Calculated properties

| compound | system | theory | remark | isotropic ²⁷Al HFCC [MHz] | axial part b of the aluminum-27 hyperfine interaction (A∥ = A_iso + 2b) [MHz] |
|---|---|---|---|---|---|
| wurtzite AlN | C substituting for N neighboring Ca substituting for Al (C_N–Ca_Al), charge -1, spin 1/2, about C3v symmetry, nucleus: Al with 4 N at 1.90 to 1.93 Å, 2.67 Å from the atom with the most spin | PBEsol on HSE06 geometries | the isotropic part lacks core polarization | -3.94 | 1.11 |